Computed values

* Sc4AgZn (P4/mmm): HSE06 electronic DOS in a window of about ±0.4 eV centered on the Fermi energy 0.939 states/eV per atom
* Pd2Ge (P31m), Pt_Ge center (site 2 of 2), 1 of 9 replaced: HSE03 electronic DOS in a window of about ±0.4 eV centered on the Fermi energy 0.299 states/eV per atom
* Sr2Ag3ZnAl4 (C222): WC electronic DOS in a window of about ±0.4 eV centered on the Fermi energy 0.470 states/eV per atom
* La2Sc2Ge2C (I4/mmm): PBEsol (remark: doubtful: the average over energy may be far from the value at the Fermi level itself, and can even change the other way) electronic DOS in a window of about ±0.4 eV centered on the Fermi energy 0.327 states/eV per atom
* Ca2AgAl7 (P4mm), Pb_Ag center, 1 of 4 replaced: r²SCAN+SOC electronic DOS in a window of about ±0.4 eV centered on the Fermi energy 0.245 states/eV per atom
* Sr2Zn2GeSn (P-6m2), Si_Ge center, 1 of 4 replaced: r²SCAN+D3(BJ)-ATM electronic DOS in a window of about ±0.4 eV centered on the Fermi energy 0.261 states/eV per atom
* orthorhombic LaFeO3: HLE17 electronic DOS in a window of about ±0.4 eV centered on the Fermi energy 0.107 states/eV per atom, near-EF spin polarization -21.76 %, largest atomic spin magnetic moment 4.034 μ_B; vs observed: ordered moment 4.4 μB (orthorhombic perovskite, for Fe, neutron diffraction)
* Ba2Au3SnSb4 (C222), Ca_Ba center, 1 of 6 replaced: AM05 electronic DOS in a window of about ±0.4 eV centered on the Fermi energy 0.331 states/eV per atom